First-principles data

compound	symmetry	case	theory	remark	result
chromium diarsenide	C2/m	+4.5% uniaxial strain along [001]	PBEsol+DMFT	-	long-time d-shell moment in the paramagnet (maximum over sites) 0.396 Bohr magnetons; maximum short-time (τ = 0) d-shell moment 2.014 Bohr magnetons; mass enhancement factor 1.373
HfTiNi₆	P6̄m2	-	PBEsol+DMFT	-	long-time d-shell moment in the paramagnet (maximum over sites) 0.056 Bohr magnetons; maximum short-time (τ = 0) d-shell moment 1.611 Bohr magnetons; mass enhancement factor 1.315
PtRhB₂	I4̄m2	at 3 GPa	PBEsol+DMFT	-	long-time d-shell moment in the paramagnet (maximum over sites) 0.105 Bohr magnetons; maximum short-time (τ = 0) d-shell moment 1.252 Bohr magnetons; mass enhancement factor 1.090
cubic perovskite BaMoO3	Pm-3m	-	PBEsol+DMFT	-	long-time d-shell moment in the paramagnet (maximum over sites) 0.572 Bohr magnetons; maximum short-time (τ = 0) d-shell moment 1.800 Bohr magnetons; mass enhancement factor 1.587
SrNiSi	P4/nmm	-	PBEsol+DMFT	-	long-time d-shell moment in the paramagnet (maximum over sites) 0.053 Bohr magnetons; maximum short-time (τ = 0) d-shell moment 0.968 Bohr magnetons; mass enhancement factor 1.110
YCoIn₂	Cmcm	-	PBEsol+DMFT	-	long-time d-shell moment in the paramagnet (maximum over sites) 0.305 Bohr magnetons; maximum short-time (τ = 0) d-shell moment 1.442 Bohr magnetons; mass enhancement factor 1.301
CaVB4	P6/mmm	-	PBEsol+DMFT	-	long-time d-shell moment in the paramagnet (maximum over sites) 0.177 Bohr magnetons; maximum short-time (τ = 0) d-shell moment 1.772 Bohr magnetons; mass enhancement factor 1.125
CoGa₂	P4/mmm	-	PBEsol+DMFT	-	long-time d-shell moment in the paramagnet (maximum over sites) 0.129 Bohr magnetons; maximum short-time (τ = 0) d-shell moment 1.367 Bohr magnetons; mass enhancement factor 1.251
Ag₂PdSn	Amm2	on the lattice of Ag2InSn	PBEsol+DMFT	-	long-time d-shell moment in the paramagnet (maximum over sites) 0.012 Bohr magnetons; maximum short-time (τ = 0) d-shell moment 0.572 Bohr magnetons; mass enhancement factor 1.009
PbCrF₆	R3̄	-	PBEsol+DMFT	-	long-time d-shell moment in the paramagnet (maximum over sites) 1.977 Bohr magnetons; maximum short-time (τ = 0) d-shell moment 2.221 Bohr magnetons
Ru₂PdPtO₈	Immm	-	PBEsol+DMFT	-	long-time d-shell moment in the paramagnet (maximum over sites) 1.475 Bohr magnetons; maximum short-time (τ = 0) d-shell moment 2.026 Bohr magnetons
Y₂NiZn	P4/mmm	on the lattice of Y2AuZn	PBEsol+DMFT	-	long-time d-shell moment in the paramagnet (maximum over sites) 0.100 Bohr magnetons; maximum short-time (τ = 0) d-shell moment 1.024 Bohr magnetons; mass enhancement factor 1.133
YRhPtZn	F4̄3m	-	PBEsol+DMFT	-	long-time d-shell moment in the paramagnet (maximum over sites) 0.085 Bohr magnetons; maximum short-time (τ = 0) d-shell moment 1.119 Bohr magnetons; mass enhancement factor 1.073
Sc₂NbZn	P4/mmm	-	PBEsol+DMFT	-	long-time d-shell moment in the paramagnet (maximum over sites) 0.147 Bohr magnetons; maximum short-time (τ = 0) d-shell moment 1.803 Bohr magnetons; mass enhancement factor 1.053
BiFeB₂O₆	R3̄	on the lattice of YFeB2O6	PBEsol+DMFT	-	long-time d-shell moment in the paramagnet (maximum over sites) 4.706 Bohr magnetons; maximum short-time (τ = 0) d-shell moment 4.733 Bohr magnetons
titanium monoboride	Cmcm	-	PBEsol+DMFT	-	long-time d-shell moment in the paramagnet (maximum over sites) 0.094 Bohr magnetons; maximum short-time (τ = 0) d-shell moment 1.574 Bohr magnetons; mass enhancement factor 1.140
LaMoN₂	P4/mmm	-	PBEsol+DMFT	-	long-time d-shell moment in the paramagnet (maximum over sites) 0.155 Bohr magnetons; maximum short-time (τ = 0) d-shell moment 1.735 Bohr magnetons; mass enhancement factor 1.148
CrMo₃Ru₂	R3̄m	+1.2% biaxial strain in the (11-20) plane	PBEsol+DMFT	-	long-time d-shell moment in the paramagnet (maximum over sites) 0.262 Bohr magnetons; maximum short-time (τ = 0) d-shell moment 1.963 Bohr magnetons; mass enhancement factor 1.222
ScMo₂Si₂	P4/mbm	-	PBEsol+DMFT	-	long-time d-shell moment in the paramagnet (maximum over sites) 0.144 Bohr magnetons; maximum short-time (τ = 0) d-shell moment 1.719 Bohr magnetons; mass enhancement factor 1.101
ZrNi₂Cd₃	P6/mmm	-	PBEsol+DMFT	-	long-time d-shell moment in the paramagnet (maximum over sites) 0.093 Bohr magnetons; maximum short-time (τ = 0) d-shell moment 0.959 Bohr magnetons; mass enhancement factor 1.214
CrNiIrPt	Pmmm	-	PBEsol+DMFT	-	long-time d-shell moment in the paramagnet (maximum over sites) 2.302 Bohr magnetons; maximum short-time (τ = 0) d-shell moment 2.937 Bohr magnetons
W2MoS5Te	Cm	-	PBEsol+DMFT	-	long-time d-shell moment in the paramagnet (maximum over sites) 0.090 Bohr magnetons; maximum short-time (τ = 0) d-shell moment 1.730 Bohr magnetons
NiAu₄Ag	P4/mmm	-	PBEsol+DMFT	-	long-time d-shell moment in the paramagnet (maximum over sites) 0.375 Bohr magnetons; maximum short-time (τ = 0) d-shell moment 1.006 Bohr magnetons; mass enhancement factor 1.737
Mn₂Fe₂In₃Ga	Fmmm	-	PBEsol+DMFT	not the ground state	long-time d-shell moment in the paramagnet (maximum over sites) 3.115 Bohr magnetons; maximum short-time (τ = 0) d-shell moment 3.352 Bohr magnetons
Y₂RuNiZn	Imm2	+2% biaxial strain in the (001) plane	PBEsol+DMFT	-	long-time d-shell moment in the paramagnet (maximum over sites) 0.093 Bohr magnetons; maximum short-time (τ = 0) d-shell moment 1.453 Bohr magnetons; mass enhancement factor 1.140
B20 cobalt monosilicide	-	-1.2% uniaxial strain along [110]	PBEsol+DMFT	-	long-time d-shell moment in the paramagnet (maximum over sites) 0.060 Bohr magnetons; maximum short-time (τ = 0) d-shell moment 1.312 Bohr magnetons; mass enhancement factor 1.272
Nb₂TiSiC₄	P3m1	+0.8% uniaxial strain along [11-20]	PBEsol+DMFT	-	long-time d-shell moment in the paramagnet (maximum over sites) 0.078 Bohr magnetons; maximum short-time (τ = 0) d-shell moment 1.634 Bohr magnetons; mass enhancement factor 1.079
Co₃Pd	Immm	-	PBEsol+DMFT	-	long-time d-shell moment in the paramagnet (maximum over sites) 1.403 Bohr magnetons; maximum short-time (τ = 0) d-shell moment 1.812 Bohr magnetons; mass enhancement factor 4.412
TiZnBi	I4/mmm	+5.4% shear strain between [110] and [001]	PBEsol+DMFT	-	long-time d-shell moment in the paramagnet (maximum over sites) 0.347 Bohr magnetons; maximum short-time (τ = 0) d-shell moment 1.702 Bohr magnetons; mass enhancement factor 1.324
Ir₂Ni	P3̄m1	-1% uniaxial strain along [11-20]	PBEsol+DMFT	-	long-time d-shell moment in the paramagnet (maximum over sites) 0.154 Bohr magnetons; maximum short-time (τ = 0) d-shell moment 1.044 Bohr magnetons; mass enhancement factor 1.278
TiIn	P4/mmm	-	PBEsol+DMFT	-	long-time d-shell moment in the paramagnet (maximum over sites) 0.358 Bohr magnetons; maximum short-time (τ = 0) d-shell moment 1.683 Bohr magnetons; mass enhancement factor 1.391
HfZrMn₄	F4̄3m	-	PBEsol+DMFT	-	long-time d-shell moment in the paramagnet (maximum over sites) 0.812 Bohr magnetons; maximum short-time (τ = 0) d-shell moment 2.180 Bohr magnetons; mass enhancement factor 1.850